Calculated properties

crystal & symmetry & method & theoretical band-gap energy [eV] \\
\hline
low-temperature orthorhombic sodium cyanide & Pmmn, no. 59 & HSE & 6.88 \\
Mg2GaSbO6 & R3 & r²SCAN & 3.44 \\
orthorhombic LiBaLuSe$_3$ & Cmcm, no. 63 & r²SCAN+rVV10 & 1.79 \\
tetragonal RaIF & P4/nmm, no. 129 & r²SCAN & 4.74 \\